DFT results

cubic ordered PdAl₁.₇₅In₀.₂₅ in P-43m, #215 was studied in DFT-LDA, where its near-Fermi-level density of states (DOS, window half-width ≈ 0.4 eV) equals 0.394 states/eV per atom and its energy relative to the composition-weighted average of PdAl₂ and PdIn₂ in their Fm-3m forms equals 17.92 meV atom⁻¹.
Within DFT-LDA, tetragonal ScZrRu₂ in I4/mmm, #139 is found to have a near-Fermi-level density of states (DOS, window half-width ≈ 0.4 eV) of 0.535 states/eV per atom.
Nb3Au in Pm-3n was studied in BEEF-vdW, where its near-Fermi-level density of states (DOS, window half-width ≈ 0.4 eV) equals 1.202 states/eV per atom.
rhombohedral MgGd₃O in R-3m, #166 was studied in r2SCAN meta-GGA, where its near-Fermi-level density of states (DOS, window half-width ≈ 0.4 eV) equals 0.770 states/eV per atom and its maximum site-projected spin moment equals 7.133 μB.
Within r2SCAN+SOC, monoclinic Hf₃Zr₃As₃P₂N in Cm, #8 is found to have a near-Fermi-level density of states (DOS, window half-width ≈ 0.4 eV) of 0.167 states/eV per atom and an energy relative to the composition-weighted average of HfZrAsP and HfZrAsN in their R3m forms of 44.42 meV atom⁻¹.
Within HSE06 hybrid DFT, Fe4GaZn in P-1 is found to have a near-Fermi-level density of states (DOS, window half-width ≈ 0.4 eV) of 0.313 states/eV per atom, a spin polarization near E_F of -25.90 % and a maximum site-projected spin moment of 2.997 μB.
orthorhombic LaRhSi₃ in Fmm2, #42 was studied in TASK, where its near-Fermi-level density of states (DOS, window half-width ≈ 0.4 eV) equals 0.290 states/eV per atom.
Within DFT (PBEsol), Nb5Pb in P2/m (remark: doubtful: it relaxed to a cell whose proportions differ from the given one's by over 8%) is found to have a near-Fermi-level density of states (DOS, window half-width ≈ 0.4 eV) of 0.815 states/eV per atom and a highest Gamma-point phonon wavenumber of the calculated cell of 236.9 1/cm.